DFT results

formula  case  theory  remark  result
reaction RuO(PhEt)* → RuO* + PhEt* on Ru(0001)  PhEt: ethylbenzene  harmonic transition-state theory on rev-vdW-DF2  this method missed its lab check on barriers; DFT didn't follow the whole path; an earlier saddle may be higher  log10 of the forward rate constant in s⁻¹ (200 °C) 6.6; log10 of the forward rate constant in s⁻¹ (300 °C) 7.7; log10 of the forward rate constant in s⁻¹ (400 °C) 8.4; log10 of the backward rate constant in s⁻¹ (300 °C, per site at unit coverages) 2.2
Si2H6* → 2 SiH3* on the Ru/Si-terminated (110) surface of CsCl-type RuSi  -  harmonic transition-state theory on optB88-vdW//rev-vdW-DF2  the same calculation in rev-vdW-DF2 missed its lab check on barriers; an adsorbate has partly split; it probably has a faster way to split  log10 of the forward rate constant in s⁻¹ (200 °C) 4.7; log10 of the forward rate constant in s⁻¹ (300 °C) 6.3; log10 of the forward rate constant in s⁻¹ (400 °C) 7.4
the reaction Al(CH3CH(CH2)CH3)2* + IrCl(CO)3* → Al(CH3CH(CH2)CH3)2Cl* + Ir(CO)3* on Al/Ir-terminated IrAl(110)  -  harmonic transition-state theory on r²SCAN+rVV10//rev-vdW-DF2  the same calculation in rev-vdW-DF2 missed its lab check on barriers; only an estimate, as no saddle converged  log10 of the forward rate constant in s⁻¹ (200 °C, per site at unit coverages) 11.6; log10 of the forward rate constant in s⁻¹ (300 °C, per site at unit coverages) 12.0; log10 of the forward rate constant in s⁻¹ (400 °C, per site at unit coverages) 12.2
dissociation of adsorbed MoH into adsorbed Mo and H on Mo(110)  -  harmonic transition-state theory on r²SCAN+rVV10//rev-vdW-DF2  the same calculation in rev-vdW-DF2 missed its lab check on barriers  log10 of the forward rate constant in s⁻¹ (200 °C) 11.5; log10 of the forward rate constant in s⁻¹ (300 °C) 11.8; log10 of the forward rate constant in s⁻¹ (400 °C) 12.0; log10 of the backward rate constant in s⁻¹ (300 °C, per site at unit coverages) 10.3
reaction Ni(Me-amd)* + H* → Ni* + HMe-amd* on Ni(111)  HMe-amd: N,N'-dimethylacetamidine, Me-amd: N,N'-dimethylacetamidinate  harmonic transition-state theory on r²SCAN+rVV10//rev-vdW-DF2  the same calculation in rev-vdW-DF2 missed its lab check on barriers  log10 of the forward rate constant in s⁻¹ (200 °C, per site at unit coverages) -0.4; log10 of the forward rate constant in s⁻¹ (300 °C, per site at unit coverages) 2.1; log10 of the forward rate constant in s⁻¹ (400 °C, per site at unit coverages) 3.9; log10 of the backward rate constant in s⁻¹ (300 °C, per site at unit coverages) 9.4
the reaction Ta(NH)Br* + H* → Ta(NH)* + HBr* on N-terminated ε-TaN(10-11)  -  harmonic transition-state theory on rev-vdW-DF2  this method missed its lab check on barriers; only an estimate, as no saddle converged  log10 of the forward rate constant in s⁻¹ (200 °C, per site at unit coverages) -16.8; log10 of the forward rate constant in s⁻¹ (300 °C, per site at unit coverages) -11.4; log10 of the forward rate constant in s⁻¹ (400 °C, per site at unit coverages) -7.5
CH2C(CH2)OH* → CH2C(CH2)O* + H* on Ir(111)  -  harmonic transition-state theory on optB88-vdW//rev-vdW-DF2  the same calculation in rev-vdW-DF2 missed its lab check on barriers  log10 of the forward rate constant in s⁻¹ (200 °C) 9.0; log10 of the forward rate constant in s⁻¹ (300 °C) 9.6; log10 of the forward rate constant in s⁻¹ (400 °C) 10.0; log10 of the backward rate constant in s⁻¹ (300 °C, per site at unit coverages) 5.7
conversion of the ring species cyclo[CH2CH2CH2CH2CH2CH2]* to cyclo[CH2CH2CH2CH2CH2CH]* with release of H* onto N/Ti-terminated TiN(100)  -  harmonic transition-state theory on RPBE//rev-vdW-DF2  the reactant is unbound in this method, so this means little  log10 of the forward rate constant in s⁻¹ (200 °C) -7.7; log10 of the forward rate constant in s⁻¹ (300 °C) -4.4; log10 of the forward rate constant in s⁻¹ (400 °C) -2.1
Al(CH3)3Cl* fragmentation step giving Al(CH3)2Cl* + CH3* on a RhAl(110) slab with an Al/Rh mixed termination  -  harmonic transition-state theory on optB88-vdW//rev-vdW-DF2  the same calculation in rev-vdW-DF2 missed its lab check on barriers; a pose with a barely broken bond is lower  log10 of the forward rate constant in s⁻¹ (200 °C) 11.4; log10 of the forward rate constant in s⁻¹ (300 °C) 11.6; log10 of the forward rate constant in s⁻¹ (400 °C) 11.7
Hf(NH2)Cl3* fragmentation step giving HfCl3* + NH2* on a HfN(100) slab with an Hf/N mixed termination  -  harmonic transition-state theory on optB88-vdW//rev-vdW-DF2  the same calculation in rev-vdW-DF2 missed its lab check on barriers; the program warned about an electronic state  log10 of the forward rate constant in s⁻¹ (200 °C) -3.0; log10 of the forward rate constant in s⁻¹ (300 °C) -0.2; log10 of the forward rate constant in s⁻¹ (400 °C) 1.8; log10 of the backward rate constant in s⁻¹ (300 °C, per site at unit coverages) 11.5
CH2NH2* decomposition to CH2* and NH2* over the Si-terminated (210) facet of TiSi (lattice parameters ordered b < c < a)  -  harmonic transition-state theory on optB88-vdW//rev-vdW-DF2  the same calculation in rev-vdW-DF2 missed its lab check on barriers  log10 of the forward rate constant in s⁻¹ (200 °C) 4.2; log10 of the forward rate constant in s⁻¹ (300 °C) 5.8; log10 of the forward rate constant in s⁻¹ (400 °C) 7.0; log10 of the backward rate constant in s⁻¹ (300 °C, per site at unit coverages) -0.5
the reaction AlH(CH3)2F* + TiF3* → Ti(CH3)F3* + AlH(CH3)F* on Al-terminated Al3Ti(110)  -  harmonic transition-state theory on RPBE//rev-vdW-DF2  -  log10 of the forward rate constant in s⁻¹ (200 °C, per site at unit coverages) 3.5; log10 of the forward rate constant in s⁻¹ (300 °C, per site at unit coverages) 4.9; log10 of the forward rate constant in s⁻¹ (400 °C, per site at unit coverages) 5.8; log10 of the backward rate constant in s⁻¹ (300 °C, per site at unit coverages) 3.2
ZnF* + H* → Zn* + HF* on the W(110) surface  -  harmonic transition-state theory on r²SCAN+rVV10//rev-vdW-DF2  the same calculation in rev-vdW-DF2 missed its lab check on barriers; the saddle is only one stage's, and another may be higher; DFT didn't follow the whole path  log10 of the forward rate constant in s⁻¹ (200 °C, per site at unit coverages) -3.0; log10 of the forward rate constant in s⁻¹ (300 °C, per site at unit coverages) -0.1; log10 of the forward rate constant in s⁻¹ (400 °C, per site at unit coverages) 2.0; log10 of the backward rate constant in s⁻¹ (300 °C, per site at unit coverages) 12.6
CH2OH* → HCHO* + H* on the Si/Ti-terminated C54-TiSi2(131) surface (lattice parameters a < b < c)  -  harmonic transition-state theory on r²SCAN+rVV10//rev-vdW-DF2  the same calculation in rev-vdW-DF2 missed its lab check on barriers  log10 of the forward rate constant in s⁻¹ (200 °C) 8.1; log10 of the forward rate constant in s⁻¹ (300 °C) 8.8; log10 of the forward rate constant in s⁻¹ (400 °C) 9.3; log10 of the backward rate constant in s⁻¹ (300 °C, per site at unit coverages) 3.1
the reaction CH3N(CH2)CHCHN(CH3)CH3* → CH3N(CH2)CHCHN(CH2)CH3* + H* on Ni-terminated δ-Ni2Si(100) (axes b < a < c)  -  harmonic transition-state theory on rev-vdW-DF2  this method missed its lab check on barriers  log10 of the forward rate constant in s⁻¹ (200 °C) 7.4; log10 of the forward rate constant in s⁻¹ (300 °C) 8.4; log10 of the forward rate constant in s⁻¹ (400 °C) 9.0; log10 of the backward rate constant in s⁻¹ (300 °C, per site at unit coverages) 8.3
reaction between Al(C2H5)2 and Co(tmeda)Cl2 giving Al(C2H5)2Cl and Co(tmeda)Cl on the Al/Co-terminated (110) facet of CoAl (all species adsorbed)  tmeda: tetramethylethylenediamine  harmonic transition-state theory on RPBE//rev-vdW-DF2  may include the slab's own magnetism; only an estimate, as no saddle converged  log10 of the forward rate constant in s⁻¹ (200 °C, per site at unit coverages) 2.5; log10 of the forward rate constant in s⁻¹ (300 °C, per site at unit coverages) 4.1; log10 of the forward rate constant in s⁻¹ (400 °C, per site at unit coverages) 5.3
the reaction MoF6* + SiCl3* → MoF5* + SiCl3F* on Si-terminated Mo3Si(110)  -  harmonic transition-state theory on optB88-vdW//rev-vdW-DF2  the same calculation in rev-vdW-DF2 missed its lab check on barriers; the saddle is only one stage's, and another may be higher; DFT didn't follow the whole path  log10 of the forward rate constant in s⁻¹ (200 °C, per site at unit coverages) -0.4; log10 of the forward rate constant in s⁻¹ (300 °C, per site at unit coverages) 1.5; log10 of the forward rate constant in s⁻¹ (400 °C, per site at unit coverages) 2.9; log10 of the backward rate constant in s⁻¹ (300 °C, per site at unit coverages) 0.2
IrF6(a) + SiCl3(a) → IrF5(a) + SiCl3F(a) step at the silicon-terminated (011) plane of IrSi (indexed with b < a < c)  -  harmonic transition-state theory on r²SCAN+rVV10//rev-vdW-DF2  the same calculation in rev-vdW-DF2 missed its lab check on barriers; only an estimate, as no saddle converged; further bonds break past the saddle  log10 of the forward rate constant in s⁻¹ (200 °C, per site at unit coverages) 9.5; log10 of the forward rate constant in s⁻¹ (300 °C, per site at unit coverages) 9.9; log10 of the forward rate constant in s⁻¹ (400 °C, per site at unit coverages) 10.2; log10 of the backward rate constant in s⁻¹ (300 °C, per site at unit coverages) -1.1
conversion of the ring species cyclo[C(CH2CH3)(SiCl3)CHCHCHCH]* to cyclo[C(CH2CH3)(SiCl2)CHCHCHCH]* with release of Cl* onto Ni/Si-terminated NiSi(111)  -  harmonic transition-state theory on RPBE//rev-vdW-DF2  -  log10 of the forward rate constant in s⁻¹ (200 °C) -1.6; log10 of the forward rate constant in s⁻¹ (300 °C) 1.0; log10 of the forward rate constant in s⁻¹ (400 °C) 2.9; log10 of the backward rate constant in s⁻¹ (300 °C, per site at unit coverages) -10.9; log10 of the reaction probability per collision from the gas (300 °C) -18.8
reaction CCCC* → 2 C2* on Al-terminated θ-CuAl2(001)  -  harmonic transition-state theory on r²SCAN+rVV10//rev-vdW-DF2  the same calculation in rev-vdW-DF2 missed its lab check on barriers; the surface itself rearranges  log10 of the forward rate constant in s⁻¹ (200 °C) 1.2; log10 of the forward rate constant in s⁻¹ (300 °C) 3.3; log10 of the forward rate constant in s⁻¹ (400 °C) 4.8; log10 of the backward rate constant in s⁻¹ (300 °C, per site at unit coverages) 4.8
splitting of Al(C2H5)F* into AlF* and C2H5* on the RuAl(100) surface with aluminum as the outermost layer  -  harmonic transition-state theory on RPBE//rev-vdW-DF2  -  log10 of the forward rate constant in s⁻¹ (200 °C) 5.8; log10 of the forward rate constant in s⁻¹ (300 °C) 7.0; log10 of the forward rate constant in s⁻¹ (400 °C) 7.9; log10 of the backward rate constant in s⁻¹ (300 °C, per site at unit coverages) 9.5
decomposition of adsorbed Al(Me-amd)I to adsorbed Al(Me-amd) and adsorbed I on Al3Sc(111) terminated by both Al and Sc  Me-amd: N,N'-dimethylacetamidinate  harmonic transition-state theory on rev-vdW-DF2  this method missed its lab check on barriers  log10 of the forward rate constant in s⁻¹ (200 °C) 10.6; log10 of the forward rate constant in s⁻¹ (300 °C) 10.8; log10 of the forward rate constant in s⁻¹ (400 °C) 11.0; log10 of the backward rate constant in s⁻¹ (300 °C, per site at unit coverages) 13.1
*TaI5 → *TaI4 + *I on Al3Ta(110) (Al-terminated)  -  harmonic transition-state theory on rev-vdW-DF2  this method missed its lab check on barriers  log10 of the forward rate constant in s⁻¹ (200 °C) 11.3; log10 of the forward rate constant in s⁻¹ (300 °C) 11.5; log10 of the forward rate constant in s⁻¹ (400 °C) 11.7; log10 of the backward rate constant in s⁻¹ (300 °C, per site at unit coverages) -0.8; log10 of the reaction probability per collision from the gas (300 °C) 0.0
the reaction C2H5* → CH3* + CH2* on Pt(111)  -  harmonic transition-state theory on optB88-vdW//rev-vdW-DF2  the same calculation in rev-vdW-DF2 missed its lab check on barriers  log10 of the forward rate constant in s⁻¹ (200 °C) -4.7; log10 of the forward rate constant in s⁻¹ (300 °C) -1.6; log10 of the forward rate constant in s⁻¹ (400 °C) 0.6; log10 of the backward rate constant in s⁻¹ (300 °C, per site at unit coverages) 0.0
CH3CH(CH3)NC(CH3)NC(CH2)CH2* → CH3C(CH3)NC(CH3)NC(CH2)CH2* + H* on Cu(111)  -  harmonic transition-state theory on r²SCAN+rVV10//rev-vdW-DF2  the same calculation in rev-vdW-DF2 missed its lab check on barriers  log10 of the forward rate constant in s⁻¹ (200 °C) 0.9; log10 of the forward rate constant in s⁻¹ (300 °C) 3.1; log10 of the forward rate constant in s⁻¹ (400 °C) 4.6; log10 of the backward rate constant in s⁻¹ (300 °C, per site at unit coverages) 7.3
the reaction CH3NH* → CH2NH* + H* on Co(0001)  -  harmonic transition-state theory on rev-vdW-DF2  this method missed its lab check on barriers  log10 of the forward rate constant in s⁻¹ (200 °C) 7.0; log10 of the forward rate constant in s⁻¹ (300 °C) 8.0; log10 of the forward rate constant in s⁻¹ (400 °C) 8.7; log10 of the backward rate constant in s⁻¹ (300 °C, per site at unit coverages) 6.2
RhCl(PF3)2* + H* → Rh(PF3)2* + HCl* step on the (111) surface of Rh  -  harmonic transition-state theory on RPBE//rev-vdW-DF2  probably too high; only an estimate, as no saddle converged  log10 of the forward rate constant in s⁻¹ (200 °C, per site at unit coverages) 4.2; log10 of the forward rate constant in s⁻¹ (300 °C, per site at unit coverages) 6.2; log10 of the forward rate constant in s⁻¹ (400 °C, per site at unit coverages) 7.7; log10 of the backward rate constant in s⁻¹ (300 °C, per site at unit coverages) 13.0
reaction Ni(dmap)2* → Ni(dmap)* + dmap* on Si-terminated NiSi2(111)  dmap: 1-dimethylamino-2-propoxide  harmonic transition-state theory on RPBE//rev-vdW-DF2  -  log10 of the forward rate constant in s⁻¹ (200 °C) 5.3; log10 of the forward rate constant in s⁻¹ (300 °C) 6.6; log10 of the forward rate constant in s⁻¹ (400 °C) 7.6; log10 of the backward rate constant in s⁻¹ (300 °C, per site at unit coverages) -20.1; log10 of the reaction probability per collision from the gas (300 °C) -13.1